Simulation summary

| Crystal | Space group | Case | Method | Result | measured |
|---|---|---|---|---|---|
| tetragonal HfO2 | - | under uniaxial strain of +1.5% in the [100] direction | GW (G0W0@LDA) | calculated E_gap 6.36 eV | HfO2 (phase not stated): band gap = 6.0 eV (gate oxide) |
| PtTi6ZrSi8 | No. 6 | under uniaxial strain of +0.75% in the [001] direction | GGA-PBEsol | density of states within about 0.4 eV of the Fermi energy 0.516 states/eV per atom; E(ε) − E(0) 0.241 meV/atom; uniaxial stress (tension positive) 0.769 GPa | - |